Task: estimate the transition-state theory on rev-vdW-DF2//r2SCAN+rVV10 (no better than guessing on published processes) result for the initial uptake of dicarbonyl(methylcyclopentadienyl)(nitrosyl)molybdenum after the inhibitor bis(dimethylamino)dimethylsilane (100 Pa; a full layer wherever it stays) on pristine W(110) compared with an amorphous Si3N4 surface carrying 4.3 NH2 and 4.3 NH groups per nm² (precursor supplied at 10 Pa) (remark: this method missed its lab check on sticking probabilities; first steps on ideal surfaces, not a film's selectivity; one patch of a glass that a learned potential made; the slab has a lower form; this approach missed its lab check on selectivity; uptake on W(110) is rough).
Answer: log10 of the uptake rate on W(110) over that on Si3N4 (150 °C) 7.4, log10 of the uptake rate on W(110) over that on Si3N4 (250 °C) 5.3 and log10 of the uptake rate on W(110) over that on Si3N4 (350 °C) 3.9